First-principles data

a mean-field microkinetic model on r2SCAN+rVV10//rev-vdW-DF2 (worse than guessing on published processes) predicts that thermal ALD of MoSi2 on Si-terminated hexagonal MoSi2(10-11) from MoF6, then SiH4, then H2 (doses: 10 Pa for 2 s then 100 Pa for 10 s then 100 Pa for 10 s, with 5 s purges) (remark: this model missed its lab check; some by-products' volatility is assumed; saturation is unsure, as dense layers rebuild the surface; a dose's limit may be the assumed depth at some temperatures) has a bottom of the ALD process temperature window, scan of 50–400 °C of 175 °C and an ALD process window, max. temperature (50–400 °C scanned) of 400 °C.
optB88-vdW//r2SCAN+rVV10 predicts that tricarbonyl(trimethylenemethane)ruthenium adsorbed on a full inhibitor layer of N,N-dimethylaniline (bound by PhNMe2 → C8H10N* + ½ H2; 1.9 per nm²), less one molecule per cell, on clean ruthenium (0001) surface (simulation cell cross-section 1.57 nm²) (remark: not checked against measurements) has an E_ads of the molecule (negative = bound) of -0.77 eV.
ωB97M-V//r2SCAN+rVV10 gives the reaction Hf(PEt3)* + PEt3(g) → Hf(PEt3)2* at a top Hf atom (originally bonded to 4 O and 3 Cl) on Cl-terminated m-HfO2(-111) (9.2 Cl nm⁻²) (1.31 nm^2 surface supercell) (remark: not checked against measurements; a state may be metastable; crowded by its periodic images; includes the strain of a crowded layer; may include a rearrangement of the surface) a ΔE_uptake of the ligand of -1.28 eV.
scalar-relativistic PBE0 predicts that a free pair of neutral beryllium and rhenium atoms (lowest potential curve found, separated-atom asymptote set to zero) (remark: not checked against measurements; lacks spin-orbit coupling, which matters here) has an interaction energy ΔE_int at 0.7 Å of 159.5 eV, an interaction energy ΔE_int at 0.8 Å of 96.01 eV, an interaction energy ΔE_int at 0.9 Å of 58.54 eV, an interaction energy ΔE_int at 1 Å of 36.49 eV, an interaction energy ΔE_int at 1.1 Å of 22.88 eV and an interaction energy ΔE_int at 1.2 Å of 14.43 eV.
a collision-limit estimate on ωB97M-V//PBE0-D3(BJ) with Lindemann falloff predicts that the gas-phase reaction cyclo[C(CH2)CHCHCHCH] → cyclo[C(CH)CHCHCHCH] + H (remark: not checked against measurements) has a log10 of the upper limit to the rate constant in s⁻¹ at 300 °C in 100 Pa of N2 of -25.6.
HSE06-D3//r2SCAN+rVV10 predicts that thiophene adsorbed on bare Si(100), with buckled dimers (p(2×2)) (coverage 0.85 per nm², intact) (remark: the same calculation in r2SCAN+rVV10 missed its lab check) has an adsorption energy E_ads (negative = exothermic) of -2.52 eV.
RPBE gives a single Hf adatom on Co(0001) a shortest distance to an Co atom at the most stable adsorption site of 2.38 Å, an elevation above the unadsorbed surface's outermost atom at the energetically lowest site of 1.83 Å, a QTAIM (Bader) charge at the minimum-energy site of 0.98 e, an adatom local spin magnetic moment, magnitude, by Hirshfeld analysis at the energetically most favorable site of 0.59 μB and a hcp-site energy referenced to the fcc site of -0.176 eV.
r2SCAN gives an O atom (bonded to 2 In and 1 Ga at 1.84 to 2.12 Å) in low-density a-InGaZnO4 (ρ = 5.24 g/cm³) (defect-free, melt-quenched sample 1) (remark: such values missed their lab check; a learned potential made the glass) a nuclear quadrupole coupling constant C_Q of ¹⁷O of 4.47 MHz and an asymmetry η_Q of the quadrupole coupling tensor of 0.11.
PBEsol + defect scattering theory gives Al3Zr [Pm-3m, No. 221] (remark: not checked against measurements) a vacancy resistivity per at.% of Al in excess of stoichiometry, dilute limit, for vacant Zr sites of 13.2 uOhm cm.
transition-state theory on optB88-vdW//r2SCAN+rVV10 predicts that the reaction RuCpEt(CO)2 → Ru(C5H5)Et(CO)* + CO (RuCpEt(CO)2 = dicarbonyl(cyclopentadienyl)(ethyl)ruthenium) on methylated amorphous SiO2 (a model of SiOCH), with 2.8 Si-CH3 and 1.4 OH per nm² (1.45 nm² cell, gas at 10 Pa) (remark: r2SCAN+rVV10 missed its lab check on sticking probabilities; one patch of a glass that a learned potential made; the slab may have a lower form; with estimated vibrations) has a log10 of the forward rate constant from the adsorbed state (s⁻¹) at 250 °C of -6.7.
rev-vdW-DF2//r2SCAN+rVV10 predicts that InMe3 adsorbed on GaN(0001), with OH on three in four of the top Ga atoms and H2O on the rest (not dissociated, surface concentration 0.95E14 cm-2) (remark: not checked against measurements; the slab has an unscreened polarization field; the surface is metastable, as it has a lower form; a bond of the surface opens) has an adsorption energy E_ads (negative = exothermic) of -0.72 eV.
PBE0-D3(BJ)//ωB97X-D3(BJ) gives the gas-phase dissociative ionization e⁻ + GaMeEt → GaEt⁺ + CH3 + 2 e⁻ (remark: not checked against measurements) a thermochemical threshold at 0 K of 8.77 eV.